crystal  case  theory  remark  internuclear distance r between the attacked tin and the leaving oxygen [Å]  interatomic distance from the attacked Sn center to the attacking H of the reacting molecule [Å]  d(H_attacking–H_transferred) [Å]  distance between the leaving O and the transferred H [Å]
SnO2 glass  reaction Sn-O + H2 → Sn-H + H-O of one molecule with one Sn-O bond, reactant complex, one representative bond of original length 2.03 Å between the attacked Sn (bound to 6 O) and the leaving O (bound to 3 Sn, at 107° and 127° to the bond)  r2SCAN+rVV10  a learned potential made the glass  2.04  2.93  0.76  2.62